First-principles data

When DyTi₂Ir₂ (No. 139) is calculated with r²SCAN, the ΔHf is -0.91 eV per atom.